Computed values

crystal  system  functional  remark  result
amorphous SiO2 surface with 4.1 OH groups per nm²  band of the umbrella of SiH3 bonded to O (one mode per cell) at the reacting site before the step O-H* + O-SiH3* → (O)2SiH2* + H2 (earlier: SiH3(NiPr2) binds at O-H and loses NiPr2 as HNiPr2), 1.5 nm² cell  rev-vdW-DF2  not checked against measurements; one small patch, and a learned potential made the glass  IR intensity per cell with the field normal to the surface 53 km/mol
Si(001)-(2×1):H surface (termination intact outside the sites involved)  band of the bend of GeH bonded to Ge and two Si (2 modes per cell) at the reacting site after the step SiH3CH3(g) → SiH2CH3* + H* (at the two atoms of one dimer (bare Ge and bare Ge)), 2.4 nm² cell  DFT-PBEsol  not checked against measurements; the product may have lower forms; rough, from few k-points  IR intensity per cell summed over both in-plane directions 640 km/mol